Computed values

DD-r2SCANH with spin-orbit coupling gives Na3AgSe2 (No. 72) an excess of the smallest direct bandgap over the fundamental bandgap at the DD-r2SCANH level of 0.28 eV.
r²SCAN predicts that the (10-10) surface of GdMgPd (No. 189) has a γ_surf of 1.1 J/m^2.